First-principles data

crystal; symmetry; case; method; remark; result
(101) surface of α-cristobalite SiO2 with OCH3 at a coverage of 4.9 nm⁻²; -; "surface C atom (bonded to 3 H, and to Cl of the adsorbate; 0.5 Å above the adsorbate-free surface's top heavy atom) beside reacted AlCl3 (split into AlCl2 (on O) and CH3Cl (with CH3 from the slab, with no bond to the surface)), coverage 0.61 × 10¹⁴ cm⁻²"; PBEsol ΔSCF on r2SCAN+rVV10 geometries; "its lab check passed, but had no case like this; other products may be lower"; binding energy E_b of the carbon 1s level with respect to the vacuum level of the surface without adsorbates (calibrated to one measured line) 290.39 eV
rutile germanium dioxide; #136; P dopant on a Ge site (P_Ge), defect charge of +1; PBEsol (partly with r2SCAN force constants) + T-matrix; "not checked against measurements; the defect's scattering is probably a little low; a charged defect's resonance can depend on the cell's size"; lowest-lying phonon scattering resonance frequency, phase-shift derived, sharp or broad 5.8 THz
CH3NCH2 adsorbed on the Co/Si-terminated CoSi2(110) surface; -; -; detailed balance with unit sticking on RPBE//rev-vdW-DF2; the same calculation in rev-vdW-DF2 missed its lab check on binding energies; "log10(k_d/s⁻¹) for desorption at 200 °C 6.4; log10(k_d/s⁻¹) for desorption at 300 °C 8.3; log10(k_d/s⁻¹) for desorption at 400 °C 9.6"
gas-phase reaction between GeH4 and CF3 yielding GeH3 and CHF3 by abstraction; -; -; ωB97M-V//ωB97X-D3(BJ); this method missed its lab check on activation energies; enthalpy barrier at 298 K with respect to the free reactants on the doublet potential energy surface 8.8 kJ/mol
Ga-Zn-O in the amorphous phase (Ga:Zn at. ratio 1:2); -; "O atom (of a hydroxyl; neighbours Zn at 2.04 Å (which has 4 O), Zn at 2.05 Å (4 O), Zn at 2.12 Å (4 O); H at 0.979 Å; 0.98 Å from the defect) at interstitial H (charge +1; as a hydroxyl; nearest metals Zn at 2.3 Å, Zn at 2.4 Å, Ga at 2.5 Å, Zn at 2.5 Å and Zn at 2.5 Å)"; LAK on r2SCAN geometries; "such values missed their lab check; a learned potential made the glass"; "nuclear quadrupole coupling constant C_Q of ¹⁷O -5.58 MHz; quadrupole asymmetry parameter η 0.51"
alpha-gallium nitride; -; Ce dopant on a Ga site (Ce_Ga), charge state +1, free-carrier scattering neglected, defect concentration 1 × 10²⁰ cm⁻³, T = 300 K, RTA; HSE06 (partly with r2SCAN force constants) + T-matrix and Boltzmann transport; "the same calculation in r2SCAN missed its lab check on dopants that give free carriers; the defect's scattering is probably a little low"; "frequency at which the cumulative κ_L reaches 50% of its total 3.6 THz; phonon mean-free-path threshold below which 50% of heat conduction occurs 150 nm"
hydroxylated wurtzite ZnO(0001) (5.6 bridging OH/nm²); -; "In atom (in C4H12InN2; bonded to 2 N, and to 2 O of the surface) of the adsorbed product of the step O-H* + In(NMe2)3 → O-In(NMe2)2* + HNMe2, coverage 0.92 × 10¹⁴ cm⁻²"; r2SCAN ΔSCF on r2SCAN+rVV10 geometries; "its lab check passed, but had no case like this; the slab has an unscreened polarization field; the slab's own field lowers the top's lines by roughly 0.2 eV against the substrate's; its calibration, in a metal, may not carry over; the product may have lower forms"; binding energy E_b of the indium 3d5/2 level with respect to the vacuum level of the surface without adsorbates (calibrated to one measured line) 446.97 eV
amorphous 2:1:3 indium-gallium-zinc oxide; -; "Zn atom (bonded to 4 O; 3.56 Å from the defect) at interstitial H (charge -1; as a hydroxyl; nearest metals Zn at 2.5 Å, Zn at 2.6 Å, In at 2.8 Å, Ga at 3.0 Å and In at 3.2 Å)"; r²SCAN; "not checked against measurements; a learned potential made the glass; it may ionize in a larger cell; metals trap two of the electrons, and in HSE06 such forms are almost never as stable as charge +1; includes a lasting rearrangement of the glass; without the cell's charged background, about 0.2 eV higher per unit of positive charge; with the core hole its sign may differ"; "initial-state Zn 1s core-level binding energy shift relative to the Zn average in the defect-free film -0.25 eV; Zn 1s binding energy shift without final-state effects, relative to the same atom in the absence of the defect -0.06 eV"